First-principles data

Calculations on Os₂AuAl₃ [P4/mmm] with r2SCAN yield an E_f of -0.5 eV per atom.
With r2SCAN, we obtain for ThU₃Al₈ [R3m] an E_f of -0.3 eV per atom.
Calculations on potassium hypomanganate [I-42m] with r2SCAN+U yield an E_f of -1.8 eV per atom.
With r2SCAN, we obtain for Ca₃Cu₇Al₂ [R-3m] an E_f of -0.2 eV per atom.
With PBE, we obtain for HfFeSb [F-43m] an E_f of -0.4 eV per atom.
Calculations on SrFe2P2 [I4/mmm] with r2SCAN yield an E_f of -0.8 eV per atom.
Calculations on Ba₂Sb₂O₅ [P2₁/c] with r2SCAN+rVV10 yield an E_f of -2.3 eV per atom.
With r2SCAN, we obtain for Be₄WO₇ [P6₃mc] an E_f of -2.7 eV per atom.
Calculations on LuSF [P4/nmm] with r2SCAN yield an E_f of -3.2 eV per atom.
Calculations on Li₂Nb₈Rh₇Pt₂ [I4/mmm] with r2SCAN+rVV10 yield an E_f of -0.4 eV per atom.
With r2SCAN, we obtain for PdSeO4 [C2/c] an E_f of -0.6 eV per atom.
Calculations on Hf₄Hg₄C₃ [R-3m] with r2SCAN yield an E_f of -0.7 eV per atom.
Calculations on beta-PbO [Pbcm] with optB86b-vdW yield an E_f of -1.2 eV per atom. In experiments on it, the formation enthalpy is -217 kJ/mol (yellow, 298 K).
With vdW-DF3-opt2, we obtain for AgBiSCl₂ [Cmcm] an E_f of -0.7 eV per atom.
Calculations on niobium(V) oxychloride [Cc] with r2SCAN+rVV10 yield an E_f of -1.9 eV per atom. Experiment gives NbOCl3 (P42/mnm) a formation enthalpy of -879.5 kJ/mol, or -1.823 eV/atom (298 K).
With r2SCAN, we obtain for monoclinic magnesium tungsten oxide an E_f of -2.7 eV per atom. Experiment gives it a formation enthalpy of -345.2 kcal/mol (298 K).
With r2SCAN+rVV10, we obtain for monoclinic gallium(II) telluride an E_f of -0.4 eV per atom. Experiment gives it a formation enthalpy of -0.40835 eV/atom (298 K, calorimetry).
Calculations on BaSrScAlPo₅ [Cmc2₁] with r2SCAN yield an E_f of -1.2 eV per atom.
Calculations on Na₃AlBr₆ [C2] with r2SCAN+rVV10 yield an E_f of -1.6 eV per atom.
With r2SCAN+rVV10, we obtain for CsRbSc₂O₄ [Pmma] an E_f of -2.9 eV per atom.
With rev-vdW-DF2, we obtain for Pb₇PdI₁₆ [P-1] (nonmagnetic calculation) an E_f of -0.6 eV per atom.
With r2SCAN, we obtain for Cs₄RbF₅ [I4/m] an E_f of -2.9 eV per atom.
With PBE, we obtain for YRhPb [P-62m] an E_f of -0.7 eV per atom.
With r2SCAN, we obtain for Ir₂MnGe [Fm-3m] an E_f of -0.3 eV per atom.